DFT results

PET-OMat-S (machine-learned potential) run on BCTi (space group P6_3/mmc) finished: elastic stiffness c44 = 153.6 GPa, Poisson's ratio from the Hill-averaged bulk and shear moduli = 0.238, longitudinal wave velocity of the polycrystalline aggregate = 9.507 km s⁻¹, polycrystalline transverse sound velocity = 5.573 km s⁻¹, Debye characteristic temperature from elastic data = 915.7 K
HSE06 run on copper mercury indium sulfide CuHg2InS4 (space group Cm), keeping the CuHg2InSe4 lattice finished: calculated Eg^dir = 0.438 eV
PBEsol run on scandium hafnium phosphide ScHfP2 (space group R-3m) finished: DOS near EF (about ±0.2 eV) = 0.348 states/eV per atom, average Fermi velocity = 6.888 10⁵ m/s, G_Hill = 80.21 GPa, Young's modulus (Voigt–Reuss–Hill average) = 198.8 GPa, elastic stiffness c11 = 229.6 GPa, elastic stiffness c12 = 62.17 GPa
r²SCAN+SOC run on ruthenium silicide Ru3Si (space group Fm-3m) finished: DOS near EF (about ±0.2 eV) = 0.906 states/eV per atom, largest local magnetic moment (spin contribution) = 1.706 Bohr magnetons, highest atom-resolved orbital moment mL in absolute value = 0.063 Bohr magnetons